## PtAg3 (P63/mmc), started as Cmcm
HSE12+SOC results
volume: 19 Å3/atom

## Ag1 Au4 Pd1 Sn2 (Pm)
GGA-PBEsol results
DOS within ~0.4 eV of E<sub>F</sub>: 0.353 states/eV per atom

## Te1 Zn1 (P6<sub>3</sub>mc), biaxially strained by +1% in the (0001) plane
HSE06@PBE results
computed E<sub>g</sub> (direct): 2.027 eV
measured: unstrained Te1 Zn1 (cubic, F-43m): band gap 2.25 eV (300 K)

## Pt2ZnSi2 (P-3m1), at 8 GPa
rVV10 results
volume: 16 Å3/atom

## HfRe2S3Se2Te (Cm), -1.6% biaxial strain in the (001) plane
PBE0 results
remark: doubtful: the step to a band edge, which was taken from another method's bands, may not hold here
computed E<sub>g</sub> (direct): 2.124 eV

## Fe9 Hf2 Sc1 (R-3m)
OFR2 results
remark: doubtful: it includes the strain energy of another functional's geometry
formation energy per atom: -0.2 eV/atom

## Ca5 Pt4 (C2/m), biaxially strained by +0.75% in the (001) plane
r²SCAN results
maximum distance from Ca to its first-shell neighbors: 3.269 Å
ε<sub>zz</sub> (z normal to the (001) plane): -0.877 %

## Ru7Ge3Si (P-6m2)
MACE-MPA-0 (machine-learned potential) results
G<sub>Hill</sub>: 34.82 GPa
VRH-averaged elastic modulus E: 99.49 GPa
c<sub>11</sub>: 337.0 GPa
c<sub>12</sub>: 284.4 GPa
c<sub>13</sub>: 195.0 GPa
c<sub>33</sub>: 219.1 GPa

## La2FeTe (R-3m), on the lattice of La2GaTe
LDA results
DOS within ~0.2 eV of E<sub>F</sub>: 1.934 states/eV per atom
mean carrier speed at the Fermi energy: 1.666 10⁵ m/s
degree of spin polarisation around E<sub>F</sub>: -57.41 %
highest spin magnetic moment among all atomic sites: 1.924 μB

## Cu2 Se1 Te3 V1 (Cm)
rev-vdW-DF2 results
reflectance at 589 nm: 39.30 %
real part of the complex refractive index at 589 nm: 3.079
extinction coefficient κ (λ = 589 nm): 1.911
real part of the complex refractive index at 193 nm: 1.839
extinction coefficient κ (λ = 193 nm): 1.677

## Au2 Se4 Si1 Zn1 (Pmn2<sub>1</sub>), -1% uniaxial deformation along [001]
HSE results
computed E<sub>g</sub> (direct): 1.873 eV

## Cs1 Hg1 N3 O6 (R3)
GGA-PBEsol results
computed E<sub>g</sub> (direct): 2.012 eV